First-principles data

PET-MAD-S 1.6 (machine-learned potential) run on Ba4Si3Ge9 [Cm] finished: Debye temperature from elastic constants = 200.8 K
r2SCAN run on InAl5As6 [R3], neutral In self-interstitial, cell size N_atoms = 24 finished: largest displacement of a host atom = 0.284 Å